Computed values

We ran hybrid DFT (HSE06) on V_Ga close to the coherent Al₀.₅Ga₀.₅N/GaN(0001) heterointerface, Al₀.₅Ga₀.₅N strained to GaN (GaN (0001) Ga-face against Al₀.₅Ga₀.₅N, interface 1, 6.2 Å into GaN, site bonded to 4 N) (remark: one site in one model; this method missed its lab check) and found that its isotropic N-14 hyperfine coupling of the atom with the most spin (charge state -2) is 38.4 MHz.